Simulation summary

crystal; case; method; remark; result
a shorted capacitor of polar (Pca21) Hf0.5Zr0.5O2 (001) on Ti-ended TiN(111) and under Ta(110); 8 cation planes thick, ordered alloy, rock-salt TiN and bcc Ta strained to fit the film, abrupt single-domain model, polarization counted from cubic fluorite, polarized toward the top interface, at the interface that the polarization points away from; r2SCAN+rVV10; not checked against measurements; "areal number density of film O to electrode Ti contacts 22.7 per nm²; closest O(film)···Ti(electrode) contact 2.08 angstrom; average length of interfacial contacts between O atoms of the film and Ti atoms of the electrode 2.15 angstrom; areal number density of film Zr to electrode Ti contacts 12.6 per nm²; closest Zr(film)···Ti(electrode) contact 2.93 angstrom; average length of interfacial contacts between Zr atoms of the film and Ti atoms of the electrode 3.43 angstrom"
wurtzite-type ZnO(0001) capacitor with Ti-terminated TiC(111) electrodes at zero bias; 8 cation planes thick, rock-salt TiC strained to fit the film, single domain, at the interface that the polarization points toward; r2SCAN+rVV10; "not checked against measurements; the electrode is strained by up to 5.7%; an interface reacted; the film reconstructed here"; "areal number density of film O to electrode Ti contacts 33.3 per nm²; closest O(film)···Ti(electrode) contact 2.14 angstrom; average length of interfacial contacts between O atoms of the film and Ti atoms of the electrode 2.15 angstrom"